{"formula": "L12 TaCo3", "sg": "Pm-3m", "xc": "DFT-LDA", "average DOS within approximately ±0.4 eV of the Fermi level [states/eV per atom]": 1.134}
{"formula": "RhPt4", "sg": "R-3m", "xc": "r2SCAN+rVV10+SOC", "average DOS within approximately ±0.2 eV of the Fermi level [states/eV per atom]": 1.634}
{"formula": "PdNiIn2 (110) surface", "sg": "Fm-3m", "case": "6.8 Å slab", "xc": "DFT (PBEsol)", "surface energy per unit area [J/m^2]": 1.00}
{"formula": "HfTi5In6", "sg": "Immm", "case": "neutral vacancy on the In sublattice (next to 1 Hf, 4 In and 7 Ti), 36-site supercell, all Δμ = 0 relative to the elemental phases", "xc": "HSE06 hybrid DFT", "remark": "doubtful: it includes the strain energy of another functional's geometry", "formation energy E_f [eV]": 2.57}
{"formula": "Cd2HgTe3", "sg": "Pmn21", "case": "(100) surface, 9.2 Å film", "xc": "HSE06 hybrid DFT", "surface energy per unit area [J/m^2]": 0.19}
{"formula": "SrAl4O7", "sg": "C2/c", "case": "K substituting for Sr, 1 in 4", "xc": "r2SCAN+D3(BJ)", "cell spin magnetic moment [μ_B]": 1, "largest single-site spin moment (m_max) [μ_B]": 0.445}
{"formula": "Sn2Si5C2Ge5", "sg": "P1", "case": "neutral Ge on the Si site (site 3 of 5), 28-site supercell, all Δμ = 0 relative to the elemental phases", "xc": "r2SCAN meta-GGA", "formation energy E_f [eV]": 0.29}
{"formula": "CsKSiH6 (110) surface", "sg": "F-43m", "case": "8.6 Å slab", "xc": "r2SCAN meta-GGA", "surface energy per unit area [J/m^2]": 0.19}
{"formula": "Mg2ZnO3 (100) surface", "sg": "Cmc21", "case": "9.8 Å slab", "xc": "r2SCAN meta-GGA", "calculated smallest direct gap [eV]": 3.057}
{"formula": "Cr3N2", "case": "film with its surfaces parallel to the (0001) planes, ca. 7 Å thick", "xc": "TM", "electron work function [eV]": 5.61}
{"formula": "Ca2Co4Ge3P", "sg": "P4mm", "xc": "PBEsol+DMFT", "largest local d moment surviving at long times in the paramagnet [μ_B]": 0.261, "max. instantaneous d moment [μ_B]": 1.395}
{"formula": "Y4Se3O2", "sg": "C2/m", "case": "Te on the Se site (6-fold site), 1-in-9 replacement", "xc": "HSE06 hybrid DFT", "ΔE_sub [eV]": 1.52}
{"formula": "NiSb2O6 (100) surface", "sg": "P42/mnm", "case": "9.3 Å slab", "xc": "HSE06 hybrid DFT", "ionization energy [eV]": 8.69}
{"formula": "In7GaAs6Sb2", "sg": "Pm", "case": "Pb on the In site (site 6 of 7), 1-in-14 replacement", "xc": "HSE06 hybrid DFT", "ΔE_sub [eV]": 1.32}
{"formula": "Sc3Au3Zn2Sn", "sg": "Amm2", "xc": "r2SCAN meta-GGA", "ρ [g/cm³]": 9.534, "average nearest-neighbor distance [Å]": 2.719, "mean separation ⟨d⟩ between tin and its 12 closest neighbors [Å]": 3.113, "mean separation ⟨d⟩ between zinc and its 12 closest neighbors [Å]": 3.017}
{"formula": "Ba3SrCa4Bi4S2", "sg": "Amm2", "xc": "HSE06 hybrid DFT", "mixing enthalpy with respect to I4/mmm Sr2Ca2Bi2S and I4/mmm Ba2Ca2Bi2S [meV per atom]": 1.970}